| Crystal | Space group | Case | Functional | Result |
|---|---|---|---|---|
| Hf5TiN6 | R32 | Zr substituting for Hf (site 1 of 2), 1 in 20 | HSE06 hybrid DFT | DOS within ~0.4 eV of EF 0.217 states/eV per atom |
| InAl3N3P | Pm | neutral P_N (site 3 of 3), calculated in a cell of 32 atoms | r2SCAN meta-GGA | average nearest-neighbor outward relaxation at the defect site 0.316 Å; largest displacement of a host atom 0.333 Å |